PBEsol gives the Σ9 [1-10] (771)/(-5-57) ATGB in fcc Au (remark: not checked against measurements; a lower structure may exist; may depend on the cell's size) a work of separation of 1.83 J/m².
PBEsol gives the (104)[010] symmetric tilt grain boundary in C11b WSi2 (remark: not checked against measurements; the cut leaves faces that lie above the crystal's plain ones) a work of separation of 4.06 J/m².
r2SCAN gives fcc Cu Σ3 (111)[1-10] symmetric tilt grain boundary (remark: not checked against measurements) a work of separation of 3.15 J/m².
r2SCAN predicts that the Σ21 (111) twist grain boundary in fluorite CoSi2 (remark: not checked against measurements; may include another fault beside the boundary; a lower structure may exist) has a work of separation of 2.30 J/m².
RPBE predicts that the Σ77 (8-23)[11-2] symmetric tilt grain boundary in CsCl-type IrAl (remark: not checked against measurements) has a work of separation of 2.85 J/m².
PBEsol predicts that the (211)-twinned interface between two C11b MoSi2 crystals (remark: not checked against measurements) has a work of separation of 3.60 J/m².
r2SCAN gives the Σ29 (520)[001] symmetric tilt grain boundary in rock-salt TiN (remark: not checked against measurements) a work of separation of 2.27 J/m².
PBEsol gives the Σ37 (610)[001] symmetric tilt grain boundary in fcc Ag (remark: not checked against measurements) a work of separation of 1.73 J/m².
RPBE predicts that the Σ61 (954)[-111] symmetric tilt grain boundary in bcc W (remark: not checked against measurements) has a work of separation of 4.94 J/m².
r2SCAN gives the Σ19 CSL symmetric tilt boundary on (532) with misorientation axis [-111] in body-centred cubic Nb (remark: not checked against measurements; may depend on the cell's size) a work of separation of 4.09 J/m².
RPBE gives the fcc Rh(111) / 3.6 B atoms per nm² / fcc Rh(111) junction (listed from the bottom up, close-packed rows parallel, the two leads aligned) (remark: the same calculation in r2SCAN missed its lab check; an idealized interface) a work of separation (at the weakest cut) of 3.52 J/m².
r2SCAN predicts that the (11-20) twin interface in MoP (WC type) (remark: not checked against measurements) has a work of separation of 4.19 J/m².
RPBE gives the Σ9 (114)[1-10] symmetric tilt grain boundary in rock-salt TiC (remark: not checked against measurements) a work of separation of 2.85 J/m².
PBEsol predicts that MnP-type NiSi(010) with 28.1 O/nm² at its interface with another MnP-type NiSi(010) (bottom-to-top order, close-packed directions parallel) (remark: the same calculation in r2SCAN missed its lab check; an idealized interface; the parted faces rebuild; a lower structure may exist) has a work of separation (at the weakest cut) of 0.86 J/m².
r2SCAN gives the Σ31 (7-32)[11-2] symmetric tilt grain boundary in CsCl-type RuAl (remark: not checked against measurements) a work of separation of 3.67 J/m².
r2SCAN predicts that the Σ11 (110)/(-7 -7 12)[1-10] asymmetric tilt grain boundary in bcc Mo (remark: not checked against measurements) has a work of separation of 4.12 J/m².
r2SCAN predicts that the (50-52) twin interface in TaN (WC type) (remark: not checked against measurements; a lower structure may exist) has a work of separation of 3.34 J/m².
RPBE gives the Al-terminated θ-CuAl2(110) / 8.2 C atoms per nm² / Al2-terminated θ-CuAl2(110) junction (listed from the bottom up, close-packed rows parallel) (remark: the same calculation in r2SCAN missed its lab check; an idealized interface; the parted faces rebuild; a lower structure may exist) a work of separation (at the weakest cut) of 1.62 J/m².
HSE06 predicts that the Σ67 (337)[1-10] symmetric tilt grain boundary in diamond-cubic C (remark: not checked against measurements; a lower structure may exist) has a work of separation of 7.25 J/m².
PBEsol predicts that Ru (hcp) bicrystal with a (30-35) symmetric tilt boundary, rotation axis [1-210] (remark: not checked against measurements) has a work of separation of 5.49 J/m².
PBEsol predicts that the Σ33 (441)[1-10] CSL symmetric tilt grain boundary in Al (fcc) (remark: not checked against measurements) has a work of separation of 1.78 J/m².
HSE06 gives the Σ11 (332)[1-10] symmetric tilt grain boundary in diamond-cubic Si (remark: not checked against measurements; may depend on the cell's size) a work of separation of 2.94 J/m².
RPBE gives the (301) symmetric tilt boundary about the [010] axis in β-phase Sn (remark: not checked against measurements; the work of separation may be too high; may depend on the cell's size) a work of separation of 0.54 J/m².
RPBE predicts that the Σ89 (850)[001] symmetric tilt grain boundary in fcc Ir (remark: not checked against measurements) has a work of separation of 3.73 J/m².
RPBE predicts that a (21-33) twin in hexagonal close-packed hafnium (remark: not checked against measurements; may depend on the cell's size) has a work of separation of 2.81 J/m².
r2SCAN predicts that the Σ25 (534)[11-2] symmetric tilt grain boundary in bcc Fe (remark: not checked against measurements; r2SCAN probably overstates its magnetism) has a work of separation of 4.12 J/m².
r2SCAN gives the Σ41 (443)[1-10] symmetric tilt grain boundary in CsCl-type RhAl (remark: not checked against measurements; a lower structure may exist) a work of separation of 3.12 J/m².
r2SCAN gives a (32-53) twin in hexagonal close-packed zirconium (remark: not checked against measurements; r2SCAN puts another bulk phase lower; a lower structure may exist; may depend on the cell's size) a work of separation of 3.04 J/m².
r2SCAN predicts that the Σ3 (112)[1-10] symmetric tilt grain boundary in rock-salt ZrN (remark: not checked against measurements) has a work of separation of 2.76 J/m².
RPBE gives the Σ99 (7 7 10)[1-10] symmetric tilt grain boundary in bcc Ta (remark: not checked against measurements; may depend on the cell's size) a work of separation of 3.96 J/m².
RPBE predicts that Re (hcp) bicrystal with a (22-41) symmetric tilt boundary, rotation axis [1-100] (remark: not checked against measurements; a lower structure may exist; the work of separation may be too high; may not be converged) has a work of separation of 4.64 J/m².
RPBE predicts that the bcc Mo(110) / 44.3 O atoms per nm² / bcc W(110) junction (bottom layer first, strain at most 0.3%, close-packed rows parallel) (remark: the same calculation in r2SCAN missed its lab check; an idealized interface; the parted faces rebuild; a small or negative work is unsure; a lower structure may exist) has a work of separation (at the weakest cut) of -0.01 J/m².